DFT-r2SCAN gives a (100) film of Ti3Ru4Al (about 9 Å thick ({110} on the underlying cubic axes), with Ag for the outermost Al) a vacuum work function of 4.64 eV.

DFT-PBEsol gives Ba2Ag(101) (No. 139) (thickness t = 11.7 Å) an electronic DOS in a window of about ±0.2 eV centered on the Fermi energy of 1.101 states/eV per atom.